DFT results

Calculations on the reaction cyclo[C(CH2CH3)(SiCl)CHCHCHCH]* → (EtCp)* + SiCl* on Ni/Si-terminated NiSi(010) (axes b < a < c) with rev-vdW-DF2 (remark: not checked against measurements) yield a ΔE_rxn (species adsorbed separately) of -0.52 eV.
With HSE06 on r2SCAN+rVV10 geometries, we obtain for P42/nmc tetragonal Hf0.5Zr0.5O2, Mg on 3.12% of cation sites, compensating O vacancies on 1.56% of O sites (film constrained in plane to the (111) net of the polar phase, biaxially strained by +3%, own lowest-energy orientation, alloy modeled by one Zr16Hf15MgO63 SQS) (remark: the same calculation in r2SCAN+rVV10 missed its lab check; the tetragonal cell is distorted, and is tetragonal only on average) a total energy difference with respect to the Pca2_1 ferroelectric film of -3.1 meV per formula unit.
Calculations on a Si atom (bonded to N and 3 C; one of 2 alike) of intact adsorbed SiMe3(NHSiMe3) on OH-terminated m-ZrO2(-111) (4.5 bridging OH nm⁻²) (adsorbed at an areal density of 0.75/nm²) with r2SCAN ΔSCF on r2SCAN+rVV10 geometries (remark: not checked against measurements; a bond of the surface opens) yield a core-level Si 2p3/2 binding-energy shift (relative to Si bonded to N and 3 C in gaseous SiMe3(NHSiMe3)) of -0.29 eV, an initial-state part of the Si 2p3/2 shift (relative to Si bonded to N and 3 C in gaseous SiMe3(NHSiMe3)) of 0.80 eV and a final-state (screening) part of the Si 2p3/2 shift (relative to Si bonded to N and 3 C in gaseous SiMe3(NHSiMe3)) of -1.09 eV.
With rev-vdW-DF2, we obtain for single Bi atom on freestanding 1H-phase NbS2 monolayer with two S vacancies on opposite faces at nearest sites (at the top of the penetration barrier) an atom-to-midplane distance of the sheet of 0.41 Å, a net Bader charge of Bi of -0.28 e, a Hirshfeld spin moment of Bi of 0.00 μ_B, a spin moment of the whole cell (N↑ − N↓) of 0 μ_B, a minimum Bi–Nb separation of 2.67 Å and a sheet distortion energy (E_dist) of 2.65 eV.
Calculations on the gas-phase dissociation W(CF3)F5 → WF5 + CF3 with r2SCAN-D4//ωB97X-D3(BJ) (remark: not checked against measurements) yield a BDE(0 K) of 1.97 eV.
With GGA-PBEsol, we obtain for ZrCuSiP [P4/nmm] (r2SCAN structure) a (ρ₀λ)_a, constant mean free path of 26.2 ×10⁻¹⁶ Ω m², a resistivity–mean free path product for transport along c, constant-λ approximation of 51.5 ×10⁻¹⁶ Ω m² and a ratio λ/⟨σ⟩ of mean free path to direction-averaged conductivity (constant λ) of 31.3 ×10⁻¹⁶ Ω m².
Calculations on the gas-phase reaction Sb(NEtMe)3 → Sb(NEtMe)2 + NEtMe with PBE0-D3(BJ) (remark: not checked against measurements) yield a bond-breaking enthalpy at 298 K of 218.0 kJ/mol and a reaction entropy at 298 K and 1 bar of 220 J/(mol K).
Calculations on gaseous Ag(C2H4) (name: (ethylene)silver) with binary-encounter-Bethe (BEB) theory on Hartree-Fock orbitals with an ωB97M-V threshold (remark: not checked against measurements; Hartree-Fock's electronic state may differ from DFT's) yield a Maxwellian-averaged ionization rate coefficient at an electron temperature of 2 eV of 1.6e-15 m³/s, a Maxwellian-averaged ionization rate coefficient at an electron temperature of 3 eV of 6.4e-15 m³/s, a Maxwellian-averaged ionization rate coefficient at an electron temperature of 5 eV of 2.4e-14 m³/s and a Maxwellian-averaged ionization rate coefficient at an electron temperature of 10 eV of 9e-14 m³/s.
Calculations on an F atom (in F2N; bonded to N; one of 2 alike) of reacted NF3 (split into F2N (on Ge) and F (on Si)) on hydrogen-passivated Si0.5Ge0.5(100)-2×1 surface (one H on each dimer atom) (adsorbed at an areal density of 0.82/nm²) with r2SCAN ΔSCF on r2SCAN+rVV10 geometries (remark: not checked against measurements; one random arrangement of the alloy; other products may be lower) yield an initial-state component of the F 1s binding energy shift with respect to F bound to N in gaseous NF3 of -1.78 eV.
With scalar-relativistic LDA, we obtain for an isolated pair of neutral In and I atoms (lowest electronic state found, relative to the separate atoms) (remark: not checked against measurements) a potential energy of interaction with the atoms 0.35 Å apart of 9460.1 eV, a potential energy of interaction with the atoms 0.4 Å apart of 6603.6 eV, a potential energy of interaction with the atoms 0.45 Å apart of 4790.6 eV, a potential energy of interaction with the atoms 0.5 Å apart of 3549.8 eV, a potential energy of interaction with the atoms 0.6 Å apart of 2006.8 eV and a potential energy of interaction with the atoms 0.7 Å apart of 1173.0 eV.
With DD-r2SCAN, we obtain for selenium at the nitrogen position in beta-Si3N4 (3-fold Si-coordinated N site, mean distance 1.73 Å, total magnetic moment 1 μB for q = 0 and 0 μB for q = -1) (remark: one charge is never the lowest (negative U); such values missed their lab check) a structural relaxation energy of the q = 0 state from the atomic positions of the q = -1 state of 1.32 eV, a Huang-Rhys parameter for charge state 0, from the relaxed geometry of charge state -1 of 28, an effective phonon energy at charge 0, 0/-1 configuration coordinate of 42 meV, a structural relaxation energy of the q = -1 state from the atomic positions of the q = 0 state of 1.43 eV, a Huang-Rhys parameter for charge state -1, from the relaxed geometry of charge state 0 of 28 and an effective phonon energy at charge -1, 0/-1 configuration coordinate of 47 meV.
With scalar-relativistic LDA, we obtain for an isolated system of one neutral indium atom and one neutral lutetium atom (collision treated classically, repulsive wall only, lowest state found, as a function of relative translational energy) (remark: not checked against measurements) a σm at 100 eV of 5.35 Å², a σm at 300 eV of 3.42 Å², a σm at 1000 eV of 1.98 Å² and a σm at 3000 eV of 1.12 Å².
Calculations on nickel at the zinc position in ZnSe (total spin moment of 2 μB in the 0 charge state and 1 μB in the -1 charge state) with DD-r2SCAN (remark: such values missed their lab check) yield a full width at half maximum of the emission band at 0 K for electron capture at charge 0 of 0.15 eV and a luminescence band width at 0 K for capture of a hole by the defect with charge -1 of 0.16 eV.
Calculations on N2 on NH-precovered Ru(0001) (5.9 NH/nm²) (lateral cell area: 1.02 nm²) with r2SCAN+rVV10//rev-vdW-DF2 (remark: the same calculation in rev-vdW-DF2 missed its lab check on clean surfaces) yield an adsorption energy E_ads (negative = bound) of -0.94 eV and a change in adsorption energy relative to the clean surface (positive = weaker binding) of -0.10 eV.
Calculations on the gas-phase electron-impact dissociative ionization PH2(NCO) + e⁻ → H⁺ + PH(NCO) + 2e⁻ with r2SCAN-D4//ωB97X-D3(BJ) (remark: not checked against measurements) yield a thermodynamic threshold (T = 0 K) of 16.68 eV.
Calculations on vacancy-mediated iron diffusion on the aluminum sublattice in AlN (path: the lowest for long-range travel within one plane, charge -3) with GGA-PBEsol (remark: a rival form or path lies close; the supercell may bias an open shell's anisotropy; not checked against measurements) yield a strain derivative of the migration barrier for biaxial strain in the (001) plane (tensile positive) of 162 meV/%, a minimum strain derivative of the migration barrier over orientations, uniaxial stress along [100] (tensile strain positive) of 12 meV/% and a (∂Em/∂ε)_max over orientations, uniaxial stress along [100], tension positive of 145 meV/%.
With ωB97X-D3(BJ), we obtain for the gas-phase abstraction Cu(iPr-amd) + H → Cu(CH3CH(CH3)NC(CH3)NC(CH3)CH3) + H2 (iPr-amd: N,N'-diisopropylacetamidinate) an activation entropy ΔS‡ at 298 K and 1 bar for the doublet pathway from isolated reactants of -111.0 J/(mol K) and a zero-point energy correction to the activation enthalpy from separated reactants (doublet pathway) of 0.4 kJ/mol.
Calculations on a Si atom (in C8H21N2Si; bonded to H and 2 N, and to Co of the surface) of reacted SiH2(NEt2)2 (split into C8H21N2Si (on Co and Si) and H (on Co)) on bare CoSi2(111), ending in a Si-Co-Si trilayer (coverage 0.91 per nm²) with PBEsol ΔSCF on r2SCAN+rVV10 geometries (remark: not checked against measurements; other products may be lower) yield a core-level Si 2p3/2 binding-energy shift (relative to Si bonded to 2 H and 2 N in gaseous SiH2(NEt2)2, after adding the adsorbate-free surface's work function) of 0.05 eV.
Calculations on rhombohedral InGaZnO4 (R3m) with Nb substituting for 25% of the Ga (3.1×10²¹ dopants per cm³) (Ga/Zn layer-ordered crystal, periodic neutral dopants on Cs sites, pristine r2SCAN cell, no SOC) with HSE06 on r2SCAN geometries (remark: not checked against measurements; another form is close in energy, and other methods may prefer it) yield an εF − εc for the undoped host with a jellium background at matched electron concentration of 2.116 eV.
With optB88-vdW//rev-vdW-DF2, we obtain for an adsorbed SiH3 layer on the Si-terminated (210) surface of HfSi (lattice constants b < c < a) (lateral cell area: 1.07 nm²) (remark: not checked against measurements) a mean reaction energy per adsorbate for forming the adlayer from SiH4(g) and H2(g), at 0.9 nm⁻² of -0.90 eV, a mean reaction energy per adsorbate for forming the adlayer from SiH4(g) and H2(g), at 1.9 nm⁻² of -0.89 eV, a mean reaction energy per adsorbate for forming the adlayer from SiH4(g) and H2(g), at 2.8 nm⁻² of -0.90 eV, a mean reaction energy per adsorbate for forming the adlayer from SiH4(g) and H2(g), at 3.7 nm⁻² of -0.92 eV, a mean reaction energy per adsorbate for forming the adlayer from SiH4(g) and H2(g), at 4.7 nm⁻² of -0.81 eV and a mean reaction energy per adsorbate for forming the adlayer from SiH4(g) and H2(g), at 5.6 nm⁻² of -0.75 eV.
Calculations on a (213)-oriented surface of TiAl3 [I4/mmm, #139] (outer planes as cut: Al/Al/Al/Ti at depths of 0.0/0.4/0.7/1.1 Å, axes: 3.8 × 3.8 × 8.6 Å) with optB88-vdW//rev-vdW-DF2 (remark: not checked against measurements) yield a WF of 4.33 eV.
With r2SCAN+rVV10, we obtain for a free-standing α-PbO2-type (Pbcn) TiO2(110) slab with 2 cation layers (indices defined for lattice constants 4.5, 5.5, 4.9 Å, nothing adsorbed) (remark: not checked against measurements) a surface stress σs parallel to the 4.88 Å side of the cell (+ tensile, − compressive) of -5.02 N/m, an in-plane surface stress normal to the 4.88 Å lattice vector (positive = tensile) of -1.67 N/m and an abs. shear surface stress (along the 4.88 Å cell axis) of 0.00 N/m.
Calculations on the reaction Cu* + Al(CH3)3(g) → [1 Al in Cu's place, with 1 CH3 adsorbed]* + Cu(CH3)2(g) at a top Cu atom (originally bonded to 3 O) on bare (111) facet of CuO (A = 1.39 nm² per surface cell) with rev-vdW-DF2//r2SCAN+rVV10 (remark: not checked against measurements; a state may be metastable; electrons also move or pair; its electronic state is in doubt; r2SCAN+rVV10 distorts this crystal's cell) yield a conversion energy ΔE_conv of -0.93 eV.
Calculations on the model's 14 Ga atoms bonded to four O in the amorphous InGa3Zn2O8 in a stack of amorphous InGa3Zn2O8 with an amorphous HfO2 overlayer with PBEsol on HSE06 geometries (remark: atoms' shifts narrowly missed their lab check; one small model of the interface) yield a mean initial-state ΔBE(Ga 2p) relative to the a-InGa3Zn2O8 interior average of -0.14 eV, a lower end of the range of initial-state Ga 2p binding energy shifts from the average line inside the amorphous InGa3Zn2O8 of -0.63 eV and a highest initial-state Ga 2p binding energy shift with respect to the average inside the a-InGa3Zn2O8 of 0.36 eV.
With r2SCAN+rVV10//rev-vdW-DF2, we obtain for the reaction Mo(PhMe)* → Mo(cyclo[C(CH2)CHCHCHCHCH])* + H* on Mo(110) (remark: this method puts whole depositions too far uphill) a ΔE_rxn (species adsorbed separately) of -0.88 eV.
With r2SCAN ΔSCF on r2SCAN+rVV10 geometries, we obtain for an O atom (bonded to C, and to W of the surface) of intact adsorbed Mo(CO)6 on bare W(110) slab (adsorbed at an areal density of 0.88/nm²) (remark: not checked against measurements; at best metastable, as a reacted form is lower) an O 1s XPS chemical shift (work function of the adsorbate-free surface added) from O bound to C in gas-phase molybdenum hexacarbonyl of -4.27 eV, an initial-state part of the O 1s shift (relative to O bonded to C in gaseous hexacarbonylmolybdenum, after adding the adsorbate-free surface's work function) of -1.22 eV and a final-state (screening) part of the O 1s shift (relative to O bonded to C in gaseous hexacarbonylmolybdenum, after adding the adsorbate-free surface's work function) of -3.05 eV.
With RPBE, we obtain for Sn at the coincidence interface of Al(111) with Al2-terminated α-Al2O3(0001) (solute coverage 1 atom per 0.83 nm², 3:1 coincidence cell, 30° rotation, Al2O3 strained 2.8% and 2.8%) (remark: the same calculation in r2SCAN missed its lab check; an idealized interface, with no sites tried inside the Al2O3; the interface's composition is only metastable; the fracture surfaces are metastable; the host has moments that may be an artifact; the conductor would break within itself first) a Rice-Wang embrittlement energy per solute atom, signed negative for embrittlers and positive for cohesion enhancers, solute ending up on the Al fracture surface of -0.75 eV.
Calculations on an intermediate in the gas-phase formation of NbHCl4 and AlH2Cl from NbCl5 and AlH3 via ligand exchange (singlet state, old and new bonds both present) with ωB97X-D3(BJ) yield a Nb–Cl distance (bond broken in the reaction) of 2.59 Å, a MBO of the Nb–Cl bond that breaks in the reaction of 0.54, an Al–H distance (bond broken in the reaction) of 1.72 Å, a MBO of the Al–H bond that breaks in the reaction of 0.36, a d(Nb–H) for the bond formed by the reaction of 1.86 Å and a Nb-H Mayer bond order (bond formed by the reaction) of 0.55.
With ωB97M-V//ωB97X-D3(BJ), we obtain for gaseous SnF(OH)3 (name: fluorotrihydroxotin) an O 2p AO contribution to the ionized MO (vertical ionization) of 98 % and a √⟨r²⟩ of the orbital emptied upon vertical ionization of 1.9 Å.
With r2SCAN+rVV10 on rescaled rev-vdW-DF2 geometries, we obtain for N_Si in TiSi2(111) (C54 phase, Si termination, depth 0.6 Å) (c > b > a cell setting, N does not stay on the site when relaxed) (remark: the same calculation in rev-vdW-DF2 missed its lab check on pure metals; the clean surface is partly reconstructed; metastable, as a structure with a displaced host atom lies lower; reference state: metastable, as a structure with a displaced host atom lies lower) a seg. energy (ref. like site at depth 4.4 Å, negative favors this site) of -1.87 eV.
With r2SCAN on HSE06 geometries, we obtain for chromium at the silicon position in alpha-quartz SiO2 (charge -1, spin 3/2, about C2 symmetry, nucleus: Cr with 4 O at 1.83 to 1.85 Å, part of the defect and with the most spin) (remark: transition-metal guests' couplings missed their lab check; the orbital term is left out, and may be large; in a test radical the isotropic part was over 25% off the all-electron value) an A_iso(⁵³Cr) of 24.4 MHz and a ⁵³Cr dipolar hyperfine coupling A_dip (A∥ = A_iso + 2A_dip) of 3.72 MHz.
Calculations on Al(Me-amd)(CH3)2(a) → Al(CH3)2(a) + Me-amd(a) over NiAl(110) with Al/Ni termination (Me-amd: N,N'-dimethylacetamidinate) with r2SCAN+rVV10//rev-vdW-DF2 (remark: the same calculation in rev-vdW-DF2 missed its lab check) yield an activation energy (Ea) relative to the adsorbed reactant state of 0.29 eV and a TS energy vs. gas-phase reactant of -1.25 eV.